Computed values

Compound; Space group; Case; Functional; Remark; Result
TiSi2; Cmcm; Li on Ti's site, rich limits set by the pure elements or spontaneous vacancies, ignoring other compounds; PBEsol on r²SCAN geometries; not checked against measurements; "dissolution energy of Li from bulk Li (Ti-rich) 2.27 eV; dissolution energy of Li from bulk Li (Si-rich) 0.26 eV"
orthorhombic titanium silicide TiSi; Pnma, #62; substitutional nickel impurity at the silicon site, element-rich limits at μ_i = μ_i(pure element) or where a vacancy formation energy reaches zero, other compounds neglected; RPBE on r²SCAN geometries; not checked against measurements; "dissolution energy of Ni from bulk Ni (Ti-rich) -0.76 eV; dissolution energy of Ni from bulk Ni (Si-rich) 0.72 eV"
orthorhombic nickel silicide Ni2Si; Pnma, #62; bound Br–vacancy pair, with the vacancy on the Ni site,, site: lowest of inequivalent Ni sites, Br neighbours 9 Ni, 1 Si, one Si relocated to a site of Ni, incl. vacancy formation, Br ref. Br2 gas, removed Ni ref. pure element; r²SCAN+rVV10 on rescaled r²SCAN geometries; not checked against measurements; "solution energy E_sol excluding zero-point energy 5.62 eV; E_sol incl. r2SCAN ZPE 5.64 eV"
Pd2Si; P-62m; Y on Pd's site, the lowest of the inequivalent sites; PBEsol on r²SCAN geometries; not checked against measurements; solution energy of Y relative to bulk Y and bulk Pd -0.49 eV
interstitial Nb atom in amorphous hydrogenated silicon nitride, a-SiN:H, containing 20 at.% H; -; charge state +1, E_F at midgap, averaged over the lowest-energy site of each cell; HSE06 on r²SCAN geometries; "not checked against measurements; the glass is a bond-switching model"; solution energy referenced to the isolated Nb atom -4.97 eV
trigonal tantalum carbide Ta2C; P-3m1, #164; substitutional zirconium impurity at the tantalum site; optB86b-vdW on r²SCAN geometries; not checked against measurements; solution energy of Zr relative to bulk Zr and bulk Ta 0.19 eV
trigonal vanadium nitride V2N; P-31m, #162; substitutional bismuth impurity at the vanadium site; PBEsol on r²SCAN geometries; not checked against measurements; solution energy of Bi relative to bulk Bi and bulk V 6.51 eV
interstitial Y in Si-rich a-SiN:H (13 at.% H); -; charge state +3, E_F at midgap, averaged over the lowest-energy site of each cell; r²SCAN+rVV10 on r²SCAN geometries; "not checked against measurements; the glass is a bond-switching model"; "solution energy relative to bulk Y 0.96 eV; solution energy referenced to the isolated Y atom -3.37 eV"
hexagonal Ti3SiC2; P63/mmc, #194; substitutional bismuth impurity at the silicon site; PBEsol on r²SCAN geometries; not checked against measurements; solution energy of Bi relative to bulk Bi and bulk Si 1.24 eV
cubic Mo3Al intermetallic; Pm-3n, #223; substitutional gold impurity at the molybdenum site, element-rich limits at μ_i = μ_i(pure element) or where a vacancy formation energy reaches zero, other compounds neglected; PBEsol on r²SCAN geometries; not checked against measurements; "dissolution energy of Au from bulk Au (Mo-rich) 1.72 eV; dissolution energy of Au from bulk Au (Al-rich) 1.40 eV"
cubic hafnium carbide HfC; Fm-3m, #225; substitutional ruthenium impurity at the carbon site; r2SCAN; not checked against measurements; Ru impurity formation energy, referenced to bulk Ru and diamond 6.98 eV
Ti2AlC; P63/mmc; F trapped at a vacancy of C, F next to 6 Ti, including the vacancy's formation, F taken from HF with release of H2, removed C referred to the pure element; r²SCAN+rVV10 on rescaled r²SCAN geometries; not checked against measurements; "solution energy E_sol excluding zero-point energy 1.45 eV; E_sol incl. r2SCAN ZPE 1.39 eV"
tetragonal molybdenum silicide MoSi2; I4/mmm, #139; interstitial oxygen, most stable position, O coordination: 2 Si + 2 Mo, O precursor: H2O, by-product: H2; PBEsol on rescaled r²SCAN geometries; not checked against measurements; "solution energy E_sol excluding zero-point energy 3.56 eV; E_sol incl. r2SCAN ZPE 3.36 eV"
an extra Ni atom in amorphous Ni50Ta50; -; relaxed from the largest voids, mean over sites; r2SCAN; "not checked against measurements; a learned potential made the glass"; solution energy relative to bulk Ni -0.03 eV
tetragonal titanium tantalum nitride TiTaN2; I41/amd, #141; interstitial magnesium, atomically ordered alloy; PBEsol on r²SCAN geometries; "not checked against measurements; a lower, disordered structure isn't counted; it pushes an atom of Ti off its site"; solution energy of Mg relative to bulk Mg 8.29 eV
cubic zirconium nitride ZrN; Fm-3m, #225; substitutional beryllium impurity at the nitrogen site, element-rich limits at μ_i = μ_i(pure element) or where a vacancy formation energy reaches zero, other compounds neglected; r2SCAN; not checked against measurements; "dissolution energy of Be from bulk Be (Zr-rich) 1.34 eV; dissolution energy of Be from bulk Be (N-rich) 3.56 eV"
an extra Ni atom in hydrogenated amorphous silicon carbonitride (SiCN:H) with 21% H; -; charge -1, Fermi level at mid-gap, mean over cells' lowest sites; HSE06 on r²SCAN geometries; "not checked against measurements; the glass is a bond-switching model; the guest binds to a flaw of the glass in some cells; the glass settled further in some cells"; solution energy referenced to the isolated Ni atom -2.74 eV
hexagonal tantalum aluminum carbide Ta2AlC; P63/mmc, #194; substitutional manganese impurity at the aluminum site; optB86b-vdW on r²SCAN geometries; not checked against measurements; solution energy of Mn relative to bulk Mn and bulk Al 1.18 eV
vitreous SnO2; -; one H2 molecule, lowest-energy interstitial site of one cell, centre 1.91 Å from the nearest pristine host atom, shortest contact with the host H···O 1.84 Å; r²SCAN+rVV10; "not checked against measurements; a learned potential made the glass; for the intact gas, which may also react with the glass"; "E(host + dissolved gas) − E(host) − E(free gas) 0.46 eV; zero-point correction to the dissolution energy 0.16 eV"
orthorhombic molybdenum nitride MoN; Pnma, #62; interstitial chromium; PBEsol on r²SCAN geometries; "not checked against measurements; the perfect host can distort, which makes this less sure"; solution energy of Cr relative to bulk Cr 4.03 eV
NbN; P-6m2; Bi on Nb's site; optB86b-vdW on r²SCAN geometries; not checked against measurements; solution energy of Bi relative to bulk Bi and bulk Nb 6.59 eV
Ta2N; P-31m; La on Ta's site, rich limits set by the pure elements or spontaneous vacancies, ignoring other compounds; RPBE on r²SCAN geometries; not checked against measurements; "dissolution energy of La from bulk La (Ta-rich) 2.85 eV; dissolution energy of La from bulk La (N-rich) 1.68 eV"
cubic tungsten nitride WN; Pm-3m, #221; bound S–vacancy pair, with the vacancy on the N site,, S coordinated by 4 W and 8 N, vacancy formation energy included, S from H2S releasing H2, removed N referenced to elemental N; RPBE on rescaled r²SCAN geometries; not checked against measurements; "solution energy E_sol excluding zero-point energy 2.49 eV; E_sol incl. r2SCAN ZPE 2.43 eV"
tetragonal Ti2CN; I41/amd, #141; substitutional gallium impurity at the carbon site, atomically ordered alloy; PBEsol on r²SCAN geometries; not checked against measurements; Ga impurity formation energy, referenced to bulk Ga and diamond 4.72 eV
tetragonal TiAl3 intermetallic; I4/mmm, #139; substitutional niobium impurity at the aluminum site, most stable of the symmetry-inequivalent sites, chemical-potential limits from the pure elements or the onset of spontaneous vacancies, other compounds neglected; r2SCAN; not checked against measurements; "dissolution energy of Nb from bulk Nb (Ti-rich) -0.06 eV; dissolution energy of Nb from bulk Nb (Al-rich) 0.52 eV"
NiSi2; Fm-3m; Mo on Ni's site; PBEsol on r²SCAN geometries; not checked against measurements; solution energy of Mo relative to bulk Mo and bulk Ni 1.67 eV
hexagonal niobium silicide NbSi2; P6222, #180; substitutional calcium impurity at the niobium site; r2SCAN; not checked against measurements; solution energy of Ca relative to bulk Ca and bulk Nb 3.31 eV
rhodium interstitial in amorphous GeS2; -; charge state 0, averaged over the lowest-energy site in each cell; r2SCAN; "not checked against measurements; a learned potential made the glass; the guest binds to a flaw of the glass in some cells; the glass settled further in some cells"; "solution energy relative to bulk Rh -0.22 eV; solution energy referenced to the isolated Rh atom -5.63 eV"
hexagonal tantalum nitride TaN; P-6m2, #187; substitutional indium impurity at the tantalum site, element-rich limits at μ_i = μ_i(pure element) or where a vacancy formation energy reaches zero, other compounds neglected; optB86b-vdW on r²SCAN geometries; not checked against measurements; "dissolution energy of In from bulk In (Ta-rich) 5.23 eV; dissolution energy of In from bulk In (N-rich) 2.56 eV"
amorphous SiO2 of ordinary density, built by bond switching; -; one Cl2 molecule, at one cell's lowest site, centred 3.1 Å from the nearest atom of the undisturbed glass, closest contact Cl to O 3.15 Å; r²SCAN+rVV10; "not checked against measurements; the glass is a bond-switching model"; "E(host + dissolved gas) − E(host) − E(free gas) -0.49 eV; zero-point correction to the dissolution energy 0.02 eV"
Nb4N3; I4/mmm; La on Nb's site, the lowest of the inequivalent sites, rich limits set by the pure elements or spontaneous vacancies, ignoring other compounds; PBEsol on r²SCAN geometries; not checked against measurements; "dissolution energy of La from bulk La (Nb-rich) 1.86 eV; dissolution energy of La from bulk La (N-rich) -0.18 eV"
orthorhombic zirconium silicide ZrSi2; Cmcm, #63; substitutional sodium impurity at the silicon site, most stable of the symmetry-inequivalent sites, chemical-potential limits from the pure elements or the onset of spontaneous vacancies, other compounds neglected; r2SCAN; not checked against measurements; "dissolution energy of Na from bulk Na (Zr-rich) 0.94 eV; dissolution energy of Na from bulk Na (Si-rich) 1.73 eV"